| crystal | space group | case | expt. | method | electron affinity [eV] |
|---|---|---|---|---|---|
| (112̄0) Ca₄O₆Ru surface | No. 167 | top layer Ca₂O₂, then Ca, from the bulk band edges | - | DFT-r2SCAN | 2.25 |
| BaAl2Si2O8 | P-3 | (10-10) surface, ending in half a plane of BaO2 over AlSiO, from the bulk band edges | - | DFT-HSE06 | 2.02 |
| (101̄) ScTe₃Y surface | No. 11 | top layer Te, then Te and Sc, from the bulk band edges | - | r2SCAN+rVV10 | 4.66 |
| (110) Ag₂CdSnTe₄ surface | No. 121 | top layer CdSnTe₂, then Ag₂Te₂, from the bulk band edges | - | r2SCAN+rVV10 | 5.00 |
| (201) HfO₄Zn₂ surface | No. 12 | top layer O, then Zn, from the bulk band edges | - | DFT-r2SCAN | 3.23 |
| (110) GeMgSb₂ surface | No. 122 | top layer Sb, then MgGe, from the bulk band edges | - | DFT-HSE06 | 3.93 |
| (010) Ca₃O₇Sn₂ surface | No. 36 | top layer 4 O, then 3 O, from the bulk band edges | - | DFT-r2SCAN | 2.99 |
| GeVTe6 | C2/m | (20-1) surface, ending in Te over Te and Te, from the bulk band edges | - | r2SCAN+rVV10 | 4.55 |
| (001) BaO₃Pd₂ surface | No. 141 | top layer a half layer of Pd, then BaO₃, from the bulk band edges | - | DFT-r2SCAN | 2.87 |
| (111̄) Ca₂Fe₇O₁₁ surface | No. 12 | top layer CaFeO₂, then O, from the bulk band edges | - | DFT-r2SCAN | 2.85 |
| (110) AlCs₃Ge₂O₇ surface | No. 15 | top layer a half layer of Cs₄O₂, then Ge, from the bulk band edges | - | DFT-r2SCAN | -0.21 |
| (100) P₂S₈Zn₃ surface | No. 118 | top layer a half layer of P₂S₄, then 2 S, from the bulk band edges | - | DFT-r2SCAN | 3.79 |
| AgBiF4 | P4/mmm | (101) surface, ending in F over F and AgBi, from the bulk band edges | - | DFT-r2SCAN | 4.12 |
| Ni3Sn(PO4)4 | Pm | (010) surface, ending in 2 O over Ni2P2O4, from the bulk band edges | - | DFT-HSE06 | 7.87 |
| (101̄0) Mn₂Na₁₄O₉ surface | No. 147 | top layer Na₂O, then Na₂O and Na₂O, from the bulk band edges | - | r2SCAN+U | 1.35 |
| (101̄1) Nb₂NiO₉Sr₃ surface | No. 164 | top layer a half layer of NiO₂, then SrO, from the bulk band edges | - | r2SCAN+U | 2.58 |
| (100) pyrochlore Gd₂O₇Ru₂ surface | - | top layer a half layer of Gd₂Ru₂, then O, from the bulk band edges | - | DFT-HSE06 | 2.72 |
| (001) LiMn₂O₄ surface | No. 12 | top layer a half layer of Mn, then Li, from the bulk band edges | - | DFT-HSE06 | 2.56 |
| (110) CuIrO₆Sr₃ surface | No. 15 | top layer O, then Sr, from the bulk band edges | - | DFT-HSE06 | 2.47 |
| (112̄) Ba₃Ca₂SrTe₆ surface | No. 12 | top layer Ba3Ca2SrTe6, then Ba3Ca2SrTe6, from the bulk band edges | - | r2SCAN+rVV10 | 2.74 |
| (110) BeSe₄Zn₃ surface | No. 215 | top layer ZnBeSe₂, then Se, from the bulk band edges | - | DFT-HSE06 | 3.40 |
| (001) CuGaGeTe₄ surface | No. 82 | top layer Ga, then 2 Te, from the bulk band edges | - | DFT-HSE06 | 4.29 |
| (010) AuBaSe₂TeY surface | No. 63 | top layer Ba, then 2 Se, from the bulk band edges | - | DFT-HSE06 | 1.18 |
| 6H-SiC | P63mc | (10-10) surface, ending in half a plane of SiC over SiC, from the bulk band edges | SiC (6H, P63mc): electron affinity 3.8 eV | DFT-r2SCAN | 3.47 |
| (101̄2) SeSr₃Te₂ surface | No. 164 | top layer SeSr3Te2, then SeSr3Te2, from the bulk band edges | - | r2SCAN+rVV10 | 2.53 |
| GeSiS3 | P21/c | (110) surface, ending in Ge over 2 S, from the bulk band edges | - | r2SCAN+rVV10 | 3.42 |
| (101) CaF₈LiU surface | No. 82 | top layer Li, then F, from the bulk band edges | - | DFT-HSE06 | 3.92 |
| (201̄) CdCu₂S₃SeSn surface | No. 8 | top layer CdSnS₂, then Cu₂SeS, from the bulk band edges | - | DFT-r2SCAN | 4.97 |
| (001) tetragonal Cr₂CuO₄ surface | No. 141 | top layer Cr₂O₄, then Cu, from the bulk band edges | - | DFT-HSE06 | 3.83 |
| MgHg4S5 | I-4m2 | (001) surface, ending in half a plane of Hg over S, Hg, S, Hg, S and Mg, from the bulk band edges | - | DFT-HSE06 | 5.01 |
| Sc2Te3 | P21/m | (001) surface, ending in Te over Sc, from the bulk band edges | - | DFT-HSE06 | 5.65 |
| (001) O₃SeSr surface | No. 11 | top layer O, then Se, from the bulk band edges | - | DFT-HSE06 | 1.24 |